Simulation summary

When GdO7SbScY (space group Imma, no. 74) is calculated with DFT (r2SCAN), the E_hull is 0.0 meV atom⁻¹, the cohesive energy per atom is 6.35 eV/atom, the crystallographic density Dx is 6.22 g/cm³ and the formation energy with SOC is -3.199 eV/atom.
When Ni14WZn (space group P4/mmm, no. 123) is calculated with DFT (r2SCAN), the total spin moment M_spin with spin–orbit coupling (SOC) is 6.64 μB per formula unit.